[SCAN] Ga4SbAs2P (P-42m, no. 111) (remark: doubtful: it includes the strain energy of another functional's geometry): enthalpy of mixing ΔH_mix from the P-43m end members Ga4As3P and Ga4Sb3P = 22.42 meV per atom